| Compound | System | Functional | Remark | Area-normalised count of contacts from film aluminum to electrode platinum [per nm²] | min. contact length (film Al to electrode Pt) [Å] | Average Al(film)–Pt(electrode) bond length [Å] |
|---|---|---|---|---|---|---|
| wurtzite Al0.67Sc0.33N(0001) film sandwiched between two Pt(111) electrodes under short-circuit boundary conditions | 8 cation planes thick, ordered alloy with zigzag chains of the rarer cation, fcc Pt strained to fit the film, abrupt single-domain model, with 1/3 N removed and 1/3 O added for each outermost cation at its top interface, polarized toward the top interface, at the interface that the polarization points away from | r2SCAN+rVV10 | not checked against measurements | 21.7 | 3.01 | 3.04 |
| wurtzite AlN(0001) film sandwiched between two Pt(111) electrodes under short-circuit boundary conditions | 8 cation planes thick, fcc Pt strained to fit the film, abrupt single-domain model, at the interface that the polarization points toward | r2SCAN+rVV10 | not checked against measurements; an electrode reconstructed | 24.0 | 2.49 | 2.74 |